We ran DFT-r2SCAN on an O atom (bonded to 4 In; 3.12 Å from the defect) at interstitial H (charge -1; as H on metal; nearest metals Ga at 1.8 Å, In at 2.0 Å, Ga at 2.9 Å, In at 2.9 Å and In at 3.0 Å) in amorphous form of InGaZnO4 (remark: such values missed their lab check; a learned potential made the glass; usually not the lowest form at this charge) and found that its ¹⁷O NMR quadrupolar coupling parameter C_Q is -2.10 MHz and its EFG asymmetry parameter η is 0.48.